Computed values

transition-state theory on r2SCAN+rVV10 gives one H2 molecule in a-SiBCN containing 8 at.% H (Si$_{28}$B$_{24}$N$_{54}$C$_8$H$_{10}$ cell) (bottleneck in one amorphous cell, ringed by 5 Si, 2 B and 7 N atoms, centred 1.68 Å from the closest atom of the unperturbed matrix, shortest contact d(H–H) = 1.81 Å) (remark: not checked against measurements; the glass is a bond-switching model; for the intact gas, which may also react with the glass; uncertain by an order of magnitude or more; a real film may be far more permeable) a cell-specific log10 permeability (mol/(m s Pa), dilute gas, T = 25 °C) of -20.7, a cell-specific log10 permeability (mol/(m s Pa), dilute gas, T = 200 °C) of -17.9 and a cell-specific log10 permeability (mol/(m s Pa), dilute gas, T = 400 °C) of -16.5.
transition-state theory on rev-vdW-DF2 on r2SCAN+rVV10 geometries gives one Kr atom in SiO$_2$ (amorphous, low density) (remark: not checked against measurements; the glass is a bond-switching model; uncertain by an order of magnitude or more; a real film may be far more permeable) a log₁₀[P/(mol m⁻¹ s⁻¹ Pa⁻¹)] for the dilute gas at 200 °C, 5-cell median of -16.7, a log₁₀[P/(mol m⁻¹ s⁻¹ Pa⁻¹)] for the dilute gas at 400 °C, 5-cell median of -15.8 and a log₁₀[P/(mol m⁻¹ s⁻¹ Pa⁻¹)] for the dilute gas at 900 °C, 5-cell median of -14.9.
transition-state theory on r2SCAN+rVV10 gives one CO2 molecule in amorphous silicon oxycarbide with 9% C and no H (modelled as Si42C10O64) (at one cell's bottleneck, in a ring of 7 Si and 7 O atoms, centred 2.27 Å from the nearest atom of the undisturbed glass, closest contact C to O 2.43 Å) (remark: not checked against measurements; the glass is a bond-switching model; may hold only below about 10^3 Pa; for the intact gas, which may also react with the glass; uncertain by an order of magnitude or more; a real film may be far more permeable) a cell-specific log10 permeability (mol/(m s Pa), dilute gas, T = 25 °C) of -27.9.
transition-state theory on r2SCAN on r2SCAN+rVV10 geometries predicts that one H2 molecule in bridged organosilica glass (SiCOH) with 25% CH$_2$ and 75% O bridges (simulated as Si$_{32}$C$_{16}$O$_{48}$H$_{32}$) (remark: not checked against measurements; the glass is a bond-switching model; uncertain by an order of magnitude or more; a real film may be far more permeable; in some cells the top is approximate, as no saddle converged) has a log₁₀[P/(mol m⁻¹ s⁻¹ Pa⁻¹)] for the dilute gas at 25 °C, 5-cell median of -19.1, a log₁₀[P/(mol m⁻¹ s⁻¹ Pa⁻¹)] for the dilute gas at 200 °C, 5-cell median of -16.6 and a log₁₀[P/(mol m⁻¹ s⁻¹ Pa⁻¹)] for the dilute gas at 400 °C, 5-cell median of -15.3.
transition-state theory on rev-vdW-DF2 on r2SCAN+rVV10 geometries gives one HF molecule in organosilica glass (SiCOH) with equimolar CH3 and Si (model composition Si$_{22}$C$_{22}$O$_{33}$H$_{66}$) (remark: not checked against measurements; the glass is a bond-switching model; may hold only below about 10^3 Pa; uncertain by an order of magnitude or more; a real film may be far more permeable; in some cells a lower path may be missing, or one of the path's saddles is unconfirmed, so the barrier may be too low, or the top is approximate, as no saddle converged) a log₁₀[P/(mol m⁻¹ s⁻¹ Pa⁻¹)] for the dilute gas at 25 °C, 5-cell median of -14.4.
transition-state theory on r2SCAN on r2SCAN+rVV10 geometries predicts that one NH3 molecule in threefold-coordinated (sp²) amorphous BN (remark: not checked against measurements; the glass is a bond-switching model; for the intact gas, which may also react with the glass; uncertain by an order of magnitude or more; a real film may be far more permeable; in some cells a lower path may be missing, or the barrier is only a lower bound for its path, or one of the path's saddles is unconfirmed, so the barrier may be too low) has a log₁₀[P/(mol m⁻¹ s⁻¹ Pa⁻¹)] for the dilute gas at 200 °C, 5-cell median of -46.1 and a log₁₀[P/(mol m⁻¹ s⁻¹ Pa⁻¹)] for the dilute gas at 400 °C, 5-cell median of -37.2.
transition-state theory on r2SCAN+rVV10 gives one H2O molecule in HfSiO$_4$ in the amorphous state (at the migration bottleneck of one glass model, centred 1.93 Å from the nearest atom before gas insertion, tightest contact 1.71 Å from guest H to host O) (remark: not checked against measurements; a learned potential made the glass; may hold only below about 10^-9 Pa; for the intact gas, which may also react with the glass; the gas only turns or shifts at the saddle; the barrier is only a lower bound for its path; uncertain by an order of magnitude or more; a real film may be far more permeable) a cell-specific log10 permeability (mol/(m s Pa), dilute gas, T = 25 °C) of -28.4.
transition-state theory on r2SCAN on r2SCAN+rVV10 geometries predicts that one triplet O2 molecule in fluorosilicate glass (SiOF) with 7% F (modelled as Si36F8O68) (remark: not checked against measurements; the glass is a bond-switching model; the search can miss sites where the gas takes an electron or reacts; uncertain by an order of magnitude or more; a real film may be far more permeable; in some cells the top is approximate, as no saddle converged) has a log₁₀[P/(mol m⁻¹ s⁻¹ Pa⁻¹)] for the dilute gas at 25 °C, 5-cell median of -24.7, a log₁₀[P/(mol m⁻¹ s⁻¹ Pa⁻¹)] for the dilute gas at 200 °C, 5-cell median of -21.1, a log₁₀[P/(mol m⁻¹ s⁻¹ Pa⁻¹)] for the dilute gas at 400 °C, 5-cell median of -19.2 and a log₁₀[P/(mol m⁻¹ s⁻¹ Pa⁻¹)] for the dilute gas at 900 °C, 5-cell median of -17.2.
transition-state theory on rev-vdW-DF2 on r2SCAN+rVV10 geometries gives one H2O molecule in P-doped silica glass (PSG, atomic P/Si = 1/8, Si$_{32}$P$_4$O$_{74}$ supercell) (remark: not checked against measurements; the glass is a bond-switching model; may hold only below about 10^4 Pa; uncertain by an order of magnitude or more; a real film may be far more permeable; in some cells a lower path may be missing, or one of the path's saddles is unconfirmed, so the barrier may be too low) a log₁₀[P/(mol m⁻¹ s⁻¹ Pa⁻¹)] for the dilute gas at 25 °C, 5-cell median of -21.9.
transition-state theory on r2SCAN+rVV10 predicts that one NH3 molecule in a-SiOCN containing 11 at.% H (Si$_{40}$O$_{40}$N$_{18}$C$_{10}$H$_{14}$ cell) (bottleneck in one amorphous cell, ringed by 10 Si, 4 C and 6 O atoms, centred 1.13 Å from the closest atom of the unperturbed matrix, shortest contact d(H–H) = 1.95 Å) (remark: not checked against measurements; the glass is a bond-switching model; uncertain by an order of magnitude or more; a real film may be far more permeable) has a cell-specific log10 permeability (mol/(m s Pa), dilute gas, T = 200 °C) of -21.6 and a cell-specific log10 permeability (mol/(m s Pa), dilute gas, T = 400 °C) of -19.7.
transition-state theory on r2SCAN on r2SCAN+rVV10 geometries predicts that one NH3 molecule in Si$_{30}$C$_{10}$O$_{55}$H$_{30}$ supercell representing OSG (SiCOH) with 1 terminal methyl per 3 Si (remark: not checked against measurements; the glass is a bond-switching model; uncertain by an order of magnitude or more; a real film may be far more permeable; in some cells what the saddle joins is unconfirmed, or a lower path may be missing, or the top is approximate, as no saddle converged) has a log₁₀[P/(mol m⁻¹ s⁻¹ Pa⁻¹)] for the dilute gas at 200 °C, 5-cell median of -20.4 and a log₁₀[P/(mol m⁻¹ s⁻¹ Pa⁻¹)] for the dilute gas at 400 °C, 5-cell median of -18.6.
transition-state theory on rev-vdW-DF2 on r2SCAN+rVV10 geometries gives one H2O molecule in organosilicate glass (SiCOH) with CH3/Si = 2/3 (Si$_{27}$C$_{18}$O$_{45}$H$_{54}$ model) (remark: not checked against measurements; the glass is a bond-switching model; may hold only below about 10^5 Pa; uncertain by an order of magnitude or more; a real film may be far more permeable; in some cells a lower path may be missing, or the top is approximate, as no saddle converged) a log₁₀[P/(mol m⁻¹ s⁻¹ Pa⁻¹)] for the dilute gas at 25 °C, 5-cell median of -14.8.
transition-state theory on r2SCAN+rVV10 predicts that one H2 molecule in hydrogenated amorphous silicon carbonitride (a-SiCN:H, 39 at.% H, Si$_{36}$N$_{22}$C$_{28}$H$_{54}$ cell) (diffusion bottleneck in a single cell, its center 2.11 Å from the closest atom of the guest-free glass, closest contact d(H···H) = 1.90 Å) (remark: not checked against measurements; the glass is a bond-switching model; what the saddle joins is unconfirmed; the top is approximate, as no saddle converged; uncertain by an order of magnitude or more; a real film may be far more permeable) has a cell-specific log10 permeability (mol/(m s Pa), dilute gas, T = 25 °C) of -14.6, a cell-specific log10 permeability (mol/(m s Pa), dilute gas, T = 200 °C) of -13.7 and a cell-specific log10 permeability (mol/(m s Pa), dilute gas, T = 400 °C) of -13.2.
transition-state theory on r2SCAN+rVV10 gives one Xe atom in a-SiN:H with 20 at.% H (Si$_{44}$N$_{62}$H$_{26}$ model) (at the migration bottleneck of one model cell, inside a ring containing 9 Si and 9 N, centre 1.68 Å from the nearest atom of the guest-free glass, minimum guest–host distance 2.42 Å (Xe–H)) (remark: not checked against measurements; the glass is a bond-switching model; uncertain by an order of magnitude or more; a real film may be far more permeable) a cell-specific log10 permeability (mol/(m s Pa), dilute gas, T = 25 °C) of -69.3, a cell-specific log10 permeability (mol/(m s Pa), dilute gas, T = 200 °C) of -49.1 and a cell-specific log10 permeability (mol/(m s Pa), dilute gas, T = 400 °C) of -38.9.
transition-state theory on rev-vdW-DF2 on r2SCAN+rVV10 geometries predicts that one CO molecule in BPSG dielectric containing three boron and two phosphorus atoms per 14 silicon atoms (represented by Si$_{28}$B$_6$P$_4$O$_{75}$) (remark: not checked against measurements; the glass is a bond-switching model; uncertain by an order of magnitude or more; a real film may be far more permeable; in some cells what the saddle joins is unconfirmed, or the top is approximate, as no saddle converged) has a log₁₀[P/(mol m⁻¹ s⁻¹ Pa⁻¹)] for the dilute gas at 25 °C, 5-cell median of -30.1, a log₁₀[P/(mol m⁻¹ s⁻¹ Pa⁻¹)] for the dilute gas at 200 °C, 5-cell median of -24.6, a log₁₀[P/(mol m⁻¹ s⁻¹ Pa⁻¹)] for the dilute gas at 400 °C, 5-cell median of -21.8 and a log₁₀[P/(mol m⁻¹ s⁻¹ Pa⁻¹)] for the dilute gas at 900 °C, 5-cell median of -18.8.
transition-state theory on r2SCAN+rVV10 gives one N2 molecule in Al$_2$SiO$_5$ in the amorphous state (at the migration bottleneck of one glass model, inside a ring with 4 Al, 2 Si and 6 O members, centred 1.57 Å from the nearest atom before gas insertion, tightest contact 2.40 Å from guest N to host O) (remark: not checked against measurements; a learned potential made the glass; bonds of the glass change; a lower path may be missing; uncertain by an order of magnitude or more; a real film may be far more permeable) a cell-specific log10 permeability (mol/(m s Pa), dilute gas, T = 25 °C) of -68.7, a cell-specific log10 permeability (mol/(m s Pa), dilute gas, T = 200 °C) of -49.1, a cell-specific log10 permeability (mol/(m s Pa), dilute gas, T = 400 °C) of -39.1 and a cell-specific log10 permeability (mol/(m s Pa), dilute gas, T = 900 °C) of -28.8.
transition-state theory on r2SCAN+rVV10 gives one He atom in AlN in the amorphous state (in one cell's bottleneck window, ringed by 4 aluminum and 4 nitrogen atoms, centered 1.26 Å from the nearest atom of the unperturbed matrix, closest approach 2.00 Å between helium and aluminum) (remark: not checked against measurements; a learned potential made the glass; bonds of the glass change; uncertain by an order of magnitude or more; a real film may be far more permeable) a cell-specific log10 permeability (mol/(m s Pa), dilute gas, T = 25 °C) of -59.6, a cell-specific log10 permeability (mol/(m s Pa), dilute gas, T = 200 °C) of -42.5 and a cell-specific log10 permeability (mol/(m s Pa), dilute gas, T = 400 °C) of -33.9.
transition-state theory on r2SCAN+rVV10 predicts that one CH4 molecule in a-SiO$_2$ (1 OH per 6 Si, Si$_{36}$O$_{75}$H$_6$ supercell) (bottleneck aperture in one simulation box, ringed by 10 Si and 10 O atoms, centered 0.72 Å from the closest atom of the empty glass, 1.77 Å H-to-H closest contact) (remark: not checked against measurements; the glass is a bond-switching model; uncertain by an order of magnitude or more; a real film may be far more permeable) has a cell-specific log10 permeability (mol/(m s Pa), dilute gas, T = 25 °C) of -52.8, a cell-specific log10 permeability (mol/(m s Pa), dilute gas, T = 200 °C) of -38.9 and a cell-specific log10 permeability (mol/(m s Pa), dilute gas, T = 400 °C) of -31.9.
transition-state theory on r2SCAN on r2SCAN+rVV10 geometries predicts that one Kr atom in Si$_2$N$_2$O in the amorphous state (remark: not checked against measurements; a learned potential made the glass; uncertain by an order of magnitude or more; a real film may be far more permeable) has a log₁₀[P/(mol m⁻¹ s⁻¹ Pa⁻¹)] for the dilute gas at 25 °C, 5-cell median of -130.1, a log₁₀[P/(mol m⁻¹ s⁻¹ Pa⁻¹)] for the dilute gas at 200 °C, 5-cell median of -87.4, a log₁₀[P/(mol m⁻¹ s⁻¹ Pa⁻¹)] for the dilute gas at 400 °C, 5-cell median of -65.8 and a log₁₀[P/(mol m⁻¹ s⁻¹ Pa⁻¹)] for the dilute gas at 900 °C, 5-cell median of -44.0.
transition-state theory on r2SCAN+rVV10 gives one H2 molecule in amorphous SiO_x (x = 1.5) in a supercell of composition Si$_{44}$O$_{66}$ (at the bottleneck of one simulation cell, within a ring of 10 Si and 9 O, centered 2.51 Å from the nearest atom of the unperturbed glass, shortest contact H···O 2.22 Å) (remark: not checked against measurements; the glass is a bond-switching model; uncertain by an order of magnitude or more; a real film may be far more permeable) a cell-specific log10 permeability (mol/(m s Pa), dilute gas, T = 25 °C) of -14.2, a cell-specific log10 permeability (mol/(m s Pa), dilute gas, T = 200 °C) of -13.5, a cell-specific log10 permeability (mol/(m s Pa), dilute gas, T = 400 °C) of -13.1 and a cell-specific log10 permeability (mol/(m s Pa), dilute gas, T = 900 °C) of -12.6.
transition-state theory on r2SCAN+rVV10 gives one He atom in HfAl$_2$O$_5$ in the amorphous state (remark: not checked against measurements; a learned potential made the glass; uncertain by an order of magnitude or more; a real film may be far more permeable) a log₁₀[P/(mol m⁻¹ s⁻¹ Pa⁻¹)] for the dilute gas at 25 °C, 5-cell median of -41.6, a log₁₀[P/(mol m⁻¹ s⁻¹ Pa⁻¹)] for the dilute gas at 200 °C, 5-cell median of -31.2 and a log₁₀[P/(mol m⁻¹ s⁻¹ Pa⁻¹)] for the dilute gas at 400 °C, 5-cell median of -26.0.
transition-state theory on rev-vdW-DF2 on r2SCAN+rVV10 geometries predicts that one Ar atom in amorphous SiC:H dielectric whose H atomic fraction is 42% (represented by Si$_{40}$C$_{44}$H$_{60}$) (remark: not checked against measurements; the glass is a bond-switching model; uncertain by an order of magnitude or more; a real film may be far more permeable; in some cells the top is approximate, as no saddle converged) has a log₁₀[P/(mol m⁻¹ s⁻¹ Pa⁻¹)] for the dilute gas at 25 °C, 5-cell median of -52.4, a log₁₀[P/(mol m⁻¹ s⁻¹ Pa⁻¹)] for the dilute gas at 200 °C, 5-cell median of -38.3 and a log₁₀[P/(mol m⁻¹ s⁻¹ Pa⁻¹)] for the dilute gas at 400 °C, 5-cell median of -31.1.